First-principles data

Ia-3d Y₃Al₅O₁₂(110)/Fm-3m Cs₂GeF₆(110) by r2SCAN+rVV10 -> W_sep 0.43 J/m^2